First-principles data

Formula  System  Functional  Remark  Pseudocubic lattice parameter, shortest axis [Å]  Intermediate pseudo-cubic cell parameter [Å]  Longest edge of the pseudocubic cell [Å]
antipolar o-HfO2 (Pbca) containing 25 cation% Zr in successively filled adjacent cation layers perpendicular to [010] of the polar phase  relaxed lattice, Hf24Zr8O64 simulation cell  DFT-LDA  -  4.958  5.008  5.185
Eu-doped m-HfO2 (P21/c), 12.5 cat% Eu, with 3.12% compensating O vacancies  zero external stress, random alloy modelled by one Hf28Eu4O62 SQS  DFT (r2SCAN)  not checked against measurements  5.171  5.219  5.332
Nb-doped m-ZrO2 (space group P21/c), 12.5% Nb and 3.12% charge-compensating vacancies on the cation sites  zero external stress, random alloy modelled by one Zr27Nb4O64 SQS  DFT-LDA  not checked against measurements  5.062  5.168  5.212
Hf0.5Zr0.5O2 in the tetragonal P42/nmc structure with Lu replacing 6.25% of the cations, charge-balanced by vacancies on 1.56% of the O sites  in-plane cell vectors of the polar phase's (001) plane scaled by -2% biaxial strain, own orientation of lowest energy, one special quasi-random Hf15Zr15Lu2O63 cell  DFT (r2SCAN)  not checked against measurements  4.960  5.131  5.166
Hf0.5Zr0.5O2 in the tetragonal P42/nmc phase with 3.12% lutetium and 3.12% tantalum substitution on the cation sublattice  zero external stress, random alloy modelled by one Hf15Zr15LuTaO64 SQS  r2SCAN+rVV10  not checked against measurements  5.064  5.067  5.193
Hf0.5Zr0.5O2 in the tetragonal P42/nmc structure with Y replacing 18.8% of the cations, charge-balanced by vacancies on 4.69% of the O sites  zero external stress, random alloy modelled by one Hf13Zr13Y6O61 SQS  DFT-LDA  the tetragonal cell is distorted, and is tetragonal only on average; nearer to cubic than to tetragonal  5.072  5.080  5.080
tetragonal (P42/nmc) HfO2 with Y on 6.25% of the cation sites and Ta on 6.25% of the cation sites  clamped to the polar phase's (001) plane at -2% biaxial strain, in its own lowest orientation, one quasi-random Hf28Y2Ta2O64 cell  DFT-LDA  not checked against measurements; the tetragonal cell is distorted, and is tetragonal only on average  4.889  5.085  5.182
monoclinic ZrO2, space group P21/c, with Ce substituted on 6.25% of the cation sublattice  in-plane cell vectors of the polar phase's (001) plane scaled by -2% biaxial strain, own orientation of lowest energy, one special quasi-random Zr30Ce2O64 cell  DFT (r2SCAN)  not checked against measurements  4.997  5.199  5.431
monoclinic (P21/c) Hf0.5Zr0.5O2 with Sc on 6.25% of the cation sites and Ta on 6.25% of the cation sites  stress-free, one quasi-random Hf14Zr14Sc2Ta2O64 cell  r2SCAN+rVV10  not checked against measurements  5.097  5.193  5.264
tetragonal (P42/nmc) ZrO2 with Gd on 12.5% of the cation sites, Ge on 6.25% of the cation sites and compensating vacancies on 3.12% of the O sites  stress-free, one quasi-random Zr26Gd4Ge2O62 cell  DFT (r2SCAN)  not checked against measurements  5.122  5.167  5.185
antipolar orthorhombic HfO2 (Pbca) with 6.25% of the cations replaced by Al and 3.12% of the anions by F  zero external stress, random alloy modelled by one Hf30Al2O62F2 SQS  DFT-LDA  not checked against measurements  4.937  4.994  5.145
antipolar orthorhombic (Pbca) HfO2 with Si on 3.12% of the cation sites  stress-free, one quasi-random Hf31SiO64 cell  DFT-LDA  not checked against measurements  4.938  4.998  5.160